Calculated properties

iron(II) bromide, Cu replacing Fe (Cu_Fe) in a sheet, doped with 8.33% copper by DFT-PBEsol → work function 5.18 eV